Within PBEsol+D3(BJ), tetragonal Be₂AuGaSe₄ (space group I4̄2m) is found to have a Debye temperature from elastic constants of 272.0 K.